First-principles data

formula & space group & system & theory & remark & result & lab value \\
\hline
W3Fe & Fm-3m & - & PBEsol & not the ground state & formation energy 0.16 eV/atom & - \\
In2S3 & C2/m & on the lattice of Sn2S3 & rVV10 & doubtful: it relaxed to a cell whose proportions differ from the given one's by over 8% & calculated band-gap energy 0.39 eV & unstrained In2S3 (β, I41/amd): band gap = 2.0 eV \\